DFT results

At the r²SCAN+rVV10 level, Al2MoSe4 (space group P-1) (no spin) shows a formation energy of -0.82 eV/atom.

According to r2SCAN, S₈V₅ (space group C2/m, no. 12) has an atomic volume of 17.4 Å3/atom.

At the r²SCAN+rVV10 level, CdSnTe₄Tl₂ (space group I4̄2m, no. 121) shows a formation energy of -0.39 eV/atom.

According to r2SCAN, the (211) face of BCoMn (space group Pmma, no. 51) has a surface formation energy of 2.87 J/m^2.

At the r²SCAN+rVV10 level, Y2MnBBi (space group Cm) (remark: the magnetic order is undecided) shows a maximum local magnetic moment of 3.69 Bohr magnetons, a magnetization of 0.12 T, a magnitude of the spin polarization at the Fermi level of 5 % and a ferromagnetic stabilization energy relative to the lowest competing magnetic order of -27 meV per magnetic atom.

At the r²SCAN+rVV10 level, In₂O₅Sn₂ (space group C2/c, no. 15) shows a magnetic moment of 0.00 μ_B/atom.

According to r2SCAN, CuHfO₅V (space group P1̄, no. 2) has an atomic volume of 10.6 Å3/atom.

At the r2SCAN level, O₆Sc₃Tm (space group R3, no. 146) (remark: 4f levels left out) shows a calculated bandgap energy of 4.57 eV.